DFT results

ordered Sn₀.₅Ge₀.₅ (Imm2) (biaxially strained by +2% in the (010) plane) was studied in PBE, where its E(ε) − E(0) equals 5.744 meV/atom and its mean biaxial stress (tension positive) equals 1.457 GPa.